Within HSE06 + transition-state theory with r2SCAN prefactors, an O vacancy occupied by a single H atom in amorphous In-Ga-Zn-O (In:Ga:Zn = 3:1:2) (site-averaged value) (remark: a learned potential made the glass; not checked against measurements; in r2SCAN it would probably ionise first at some sites) is found to have a log10 hopping rate [s⁻¹], easiest (lowest-Ea) H hop among metals, charge +1, 100 °C of -8.4, a log10 hopping rate [s⁻¹], easiest (lowest-Ea) H hop among metals, charge +1, 250 °C of -2.3 and a log10 hopping rate [s⁻¹], easiest (lowest-Ea) H hop among metals, charge +1, 400 °C of 1.0.
Within r2SCAN + transition-state theory, H_i in amorphous InGaZnO4 with a low mass density of 5.24 g/cm³ (site-averaged value) (remark: a learned potential made the glass; not checked against measurements) is found to have a log10 proton-transfer rate constant (s⁻¹) at 100 °C, O–H···O → O···H–O, lowest-barrier hop, q = +1 of 4.4, a log10 proton-transfer rate constant (s⁻¹) at 250 °C, O–H···O → O···H–O, lowest-barrier hop, q = +1 of 6.8 and a log10 proton-transfer rate constant (s⁻¹) at 400 °C, O–H···O → O···H–O, lowest-barrier hop, q = +1 of 8.2.